According to PBEsol, La3FeAl2O9 [P4/mmm] (+0.8% biaxial strain in the (001) plane) has a strain perpendicular to the (001) plane of -0.561 %.